{"formula": "gaseous MoOI2⁺", "case": "cation of: diiodooxomolybdenum", "xc": "ωB97M-V//ωB97X-D3(BJ)", "multiplicity of the electronic ground state": 2}
{"formula": "Si(nPr)(OMe)3 adsorbed on α-cristobalite SiO2(101) with 2.4 OSiMe3 and 2.4 OH per nm²", "case": "adsorbed without dissociation, 0.61/nm²", "xc": "rev-vdW-DF2//r2SCAN+rVV10", "remark": "not checked against measurements; distant slab atoms move, so it may depend on the cell's size; one of several forms of this termination", "adsorption energy E_ads (negative = exothermic) [eV]": -0.64}
{"formula": "MoSi2 (moly disilicide)", "sg": "No. 139", "case": "tantalum diffusing by the vacancy mechanism, occupying the Mo lattice site, associated with a missing Mo atom", "xc": "PBEsol on r2SCAN geometries", "remark": "the same calculation in r2SCAN missed its lab check; may not be converged with the cell's size; a structure wasn't relaxed in its final electronic state; an upper bound", "Q at fixed vacancy concentration [eV]": 6.21}
{"formula": "interstitial H in the Pt(111) subsurface", "case": "weakest-bound H at 14.8 atoms/nm² (7/cell), most stable site at 2.15–4.3 Å depth, others still adsorbed", "xc": "RPBE on rescaled rev-vdW-DF2 geometries", "remark": "the same calculation in rev-vdW-DF2 missed its lab check on pure metals", "energy referenced to hydrogen adsorbed on the surface [eV]": 0.72}
{"formula": "antiparallel bilayer of MoSi2N4 with its upper layer shifted 7/12 of the cell's long diagonal from AbBcBbA AcCbCcA stacking", "case": "sites lettered from the bottom, anions in capitals, AbBcBbA BaAcAaB is at 1/3", "xc": "r2SCAN+rVV10", "remark": "not checked against measurements", "energy relative to AbBcBbA BaAcAaB stacking [meV per unit cell]": 40.03, "d_int (distance between the layers' facing atomic planes) [angstrom]": 3.119}
{"formula": "gaseous CBrI3", "case": "name: bromotriiodomethane", "xc": "ωB97M-V without VV10//ωB97X-D3(BJ)", "remark": "not checked against measurements", "mean static electronic polarizability volume α′ [Å³]": 20.0}
{"formula": "bcc Mo(100) roughened by 0.75 monolayer of its own atoms on random lattice sites", "case": "mean of 2 realizations, slab cross-section 159 Å²", "xc": "r2SCAN + Boltzmann transport", "remark": "this method missed its lab check; the bare face reconstructs in this cell", "1 − p, with p the Fuchs specularity parameter (0 for specular reflection)": 0.829, "thickness-normalized surface resistivity contribution, Δρ·t per surface, thick film [μΩ cm nm]": 10.61}
{"formula": "Si at the Rh(111)/α-Al2O3(0001) coincidence interface with Al-terminated α-Al2O3", "case": "solute at its lowest-energy site, one per 0.75 nm², with Al2O3 strained -2.2% and -2.2% to fit a 3:1 surface-cell match at 30° rotation", "xc": "r2SCAN", "remark": "an idealized interface, with no sites tried inside the Al2O3; the host has moments that may be an artifact", "distance from the Si solute to the nearest Rh atom [angstrom]": 2.58, "Q_Bader(Si solute) [e]": 0.75, "atomic volume of the Si solute (Voronoi) [Å³]": 13.1}
{"formula": "(Mg, Si)-codoped w-AlN with Mg on 25% and Si on 25% of cation sites", "case": "cell and ions relaxed to zero stress, one Al24Mg12Si12N48 SQS cell, single ferroelectric domain", "xc": "r2SCAN+rVV10", "remark": "not checked against measurements", "stiffness coefficient C11 [GPa]": 359, "stiffness coefficient C12 [GPa]": 131, "stiffness coefficient C13 [GPa]": 106, "stiffness coefficient C33 [GPa]": 336, "stiffness coefficient C44 [GPa]": 111}
{"formula": "a-InGaZnO (In:Ga:Zn = 3:1:2)", "case": "O atom (bonded to 3 In and 1 Zn; 3.32 Å from the defect) at interstitial H (charge -1; as a hydroxyl; nearest metals In at 2.7 Å, In at 2.8 Å, In at 2.8 Å, Ga at 2.9 Å and Zn at 3.3 Å)", "xc": "LAK on r2SCAN geometries", "remark": "such values missed their lab check; a learned potential made the glass; it may ionize in a larger cell; metals trap two of the electrons, and in HSE06 such forms are almost never as stable as charge +1", "¹⁷O quadrupolar coupling constant C_Q [MHz]": 1.79}
{"formula": "amorphous InGaZnO4 cooled from the melt at 3 K/ps", "case": "O atom (neighbours Zn at 2.03 Å (which has 4 O), In at 2.12 Å (6 O), In at 2.26 Å (6 O), In at 2.42 Å (5 O); 3.22 Å from the defect) at interstitial H (charge -1; as H on metal; nearest metals In at 1.8 Å, Zn at 1.9 Å, Zn at 2.1 Å, Zn at 2.3 Å and In at 3.2 Å)", "xc": "r2SCAN ΔSCF", "remark": "not checked against measurements; a learned potential made the glass; usually not the lowest form at this charge; includes a lasting rearrangement of the glass; without the cell's charged background, about 0.2 eV higher per unit of positive charge", "O 1s binding energy relative to the average for oxygen in the defect-free film [eV]": -0.22}
{"formula": "anti-NiAs-type rhodium monoboride", "case": "cell and coordinates from the r²SCAN meta-GGA", "xc": "PBEsol + Boltzmann transport with a constant mean free path", "remark": "the same calculation in r2SCAN missed its lab check", "apparent carrier conc. n_Hall at 295 K (from magnitude of avg. RH) [×10²² cm⁻³]": 5.76, "carrier Hall mobility normalised to a mean free path of 1 nm at 295 K [cm² V⁻¹ s⁻¹]": 0.604}
{"formula": "a free-standing (111) film of 5 cation layers cut from non-polar orthorhombic (Pbcn) ZrO2", "case": "indexed on a 5.0 × 5.6 × 5.2 Å cell, with 2 × (O replaced by NH) on each face per 48 Å² cell", "xc": "r2SCAN+rVV10", "remark": "not checked against measurements; the Pbcn crystal isn't quite a minimum; it may have no barrier to the lower form; only metastable", "vertical distance from cation layer 1 to cation layer 2, counted from the surface and averaged over the upper and lower faces [angstrom]": 2.917, "vertical distance from cation layer 2 to cation layer 3, counted from the surface and averaged over the upper and lower faces [angstrom]": 3.064}
{"formula": "β-Si3N4(0001) with 6.0 NH2/nm² and 6.0 NH/nm²", "case": "band of the Si-N stretch of NH2 bonded to Hf and Si (mixed with the motion of the slab's own bonds; 4 modes per cell) at the reacting site before the step N-HfCl3* + NH3 → N-HfCl2(NH2)* + HCl (earlier: HfCl4 binds at N-H and loses Cl as HCl), simulation cell of 1.5 nm²", "xc": "rev-vdW-DF2", "remark": "not checked against measurements", "IR intensity per cell with the field normal to the surface [km/mol]": 130}
{"formula": "TiN(100) (clean surface)", "case": "reaction [CH3O]* + Ru(EtCp)(dmpd) → dmpd* + [CH3O]Ru(EtCp) (Ru(EtCp)(dmpd) = (2,4-dimethylpentadienyl)(ethylcyclopentadienyl)ruthenium) at a full inhibitor layer of trimethoxy(propyl)silane (bound by Si(nPr)(OMe)3 → SiC5H13O2* + CH3O*; 1.7 per nm²), less one molecule per cell,, at a gas pressure of 10 Pa, in a 1.78 nm² simulation cell", "xc": "transition-state theory on rev-vdW-DF2//r2SCAN+rVV10", "remark": "not checked against measurements; from a constrained structure, not a true saddle; its electronic state is in doubt; with estimated vibrations", "Ea(from adsorbed state, 250 °C) in the Arrhenius rate law [eV]": 2.29, "log10 of the forward rate constant from the adsorbed state (s⁻¹) at 250 °C": -8.6, "log10 γ (γ = reaction probability per collision) at 250 °C": -21.0}
{"formula": "nitrogen–gallium neutral-atom pair in isolation", "case": "different orbitals for different spins, lowest state found", "xc": "scalar-relativistic r2SCAN", "twice the total spin projection (2S_z) at 0.4 Å": 0.00, "twice the total spin projection (2S_z) at 0.45 Å": 0.00, "twice the total spin projection (2S_z) at 0.5 Å": 0.00, "twice the total spin projection (2S_z) at 0.6 Å": 0.00, "twice the total spin projection (2S_z) at 0.7 Å": 0.00, "twice the total spin projection (2S_z) at 0.8 Å": 0.00}
{"formula": "hydrogen interstitial defect in a-In-Zn-O, In/Zn = 5/1", "case": "sample #2, 174 atoms", "xc": "DD-PBE0", "remark": "a learned potential made the glass; not checked against measurements", "charge transition level ε(+1/-1) below the CBM using the lowest-energy site of each charge state (-1 state restricted to the hydride) [eV]": -1.13, "(+1/-1) charge transition level below the conduction band minimum, between the most stable site of each charge state [eV]": -0.78}
{"formula": "amorphous Al2O3 with 7.2 OH per 100 Å² of surface", "case": "reaction O-H* + MoCp2H2 → O-MoH2(C5H5)* + CpH (MoCp2H2 = bis(cyclopentadienyl)dihydridomolybdenum) at a full inhibitor layer of (dimethylamino)trimethylsilane (bound by SiMe3(NMe2) + H* → SiC3H9* + C2H7N; 2.7 per nm²), less one molecule per cell,, supercell area of 1.11 nm²", "xc": "r2SCAN+rVV10", "remark": "not checked against measurements; one patch of a glass that a learned potential made; the slab has a lower form", "saddle-point energy relative to the isolated reactants [eV]": 1.40, "activation barrier relative to the adsorbed state [eV]": 2.28, "change in transition-state energy due to the inhibitor (inhibited − uninhibited, most favorable site on each) [eV]": 0.79, "energy of the adsorbed products relative to the separated reactants [eV]": 0.55, "energy of the separated products relative to the separated reactants [eV]": 0.72}
{"formula": "dissociation of adsorbed PF2O into adsorbed PFO and F on Ru(0001)", "xc": "harmonic transition-state theory on optB88-vdW//rev-vdW-DF2", "remark": "the same calculation in rev-vdW-DF2 missed its lab check on barriers", "log10(k1/s⁻¹), forward step, T = 200 °C": 4.4, "log10(k1/s⁻¹), forward step, T = 300 °C": 5.9, "log10(k1/s⁻¹), forward step, T = 400 °C": 7.0, "common logarithm of the rate constant of the back reaction in s⁻¹ per site, at 300 °C and unit coverages": 6.9}
{"formula": "Si in place of one W atom 1.2 Å below the Si-terminated tetragonal WSi2(112) surface", "case": "off-site relaxation of Si", "xc": "RPBE on rescaled rev-vdW-DF2 geometries", "remark": "the same calculation in rev-vdW-DF2 missed its lab check on pure metals", "ΔE_sub (Si from Si(s), W to W(s)) [eV]": 2.72, "energy of segregation from the corresponding site 5.1 Å deep to this site (negative if favorable) [eV]": -0.76}
{"formula": "the Al adatom on Al-terminated CsCl-type RhAl(111)", "case": "ideal cut, lowest-energy termination", "xc": "RPBE + transition-state theory with r2SCAN vibrations", "remark": "the same calculation in r2SCAN missed its lab check on pure metals' adatoms; this ideal face wouldn't be stable in equilibrium", "log10 of the defect diffusion coefficient in cm²/s at 300 °C": -9.0}
{"formula": "bare RuAl(110)", "case": "surface Ru atom (bonded to 6 Al and 4 Ru, and to O of the adsorbate; level with the adsorbate-free surface's top heavy atom) beside reacted Si(OEt)4 (split into C6H15O3Si (on Al and Ru) and C2H5O (on Al and Ru)), coverage 1.00 per nm²", "xc": "r2SCAN ΔSCF on r2SCAN+rVV10 geometries", "remark": "its lab check passed, but had no case like this; other products may be lower", "Ru 3d5/2 chemical shift referenced to the substrate's own Ru 3d5/2 line [eV]": 0.08, "Ru 3d5/2 initial-state shift vs. the substrate line [eV]": 0.16, "relaxation contribution to the Ru 3d5/2 chemical shift with respect to the substrate peak [eV]": -0.08}
{"formula": "Mo monomer on Cu(100) with a quarter of the first-layer atoms replaced by Pt", "xc": "RPBE", "remark": "the same calculation in r2SCAN+rVV10 missed its lab check on metal adatoms; functionals disagree on its spin; the added element's arrangement is assumed", "adatom adsorption energy E_ads (gas-phase atom as zero, negative if bound) [eV]": -2.547}
{"formula": "gas-phase dissociative electron attachment e⁻ + SnH2Et2 → SnH2Et + C2H5⁻", "xc": "CCSD(T)//ωB97X-D3(BJ)", "remark": "not checked against measurements", "thermodynamic threshold (T = 0 K) [eV]": 3.01}